hexagonal AuCuIn₂O₄ (#187), external pressure of 4 GPa by HISS → volume per atom 13.6 A^3/atom
tetragonal gallium(III) phosphate (#82), +1.5% [110] uniaxial strain, lateral dimensions fixed by DFT (PBEsol) → energy relative to the unstrained structure 0.278 meV per atom, applied uniaxial stress (σ > 0 for tension) 0.632 GPa